Task: estimate the ωB97M-V//ωB97X-D3(BJ) result for gaseous Cu(acac)(NH3) (name: (acetylacetonato)(ammine)copper) (remark: the ion is at best metastable).
Answer: Cu 4s share of the extra electron's orbital in the fragmented anion 78 %, share of the extra electron's orbital in the fragmented anion that lies outside the free atoms' occupied shells 14 % and root-mean-square radius of the extra electron's orbital in the fragmented anion 2.4 Å

Task: estimate the ωB97M-V//ωB97X-D3(BJ) result for gaseous Cu(acac)(OH2) (name: (acetylacetonato)(aqua)copper).
Answer: Cu 4s share of the extra electron's orbital in the fragmented anion 77 %, O 2p share of the extra electron's orbital in the fragmented anion 4 %, share of the extra electron's orbital in the fragmented anion that lies outside the free atoms' occupied shells 13 % and root-mean-square radius of the extra electron's orbital in the fragmented anion 2.2 Å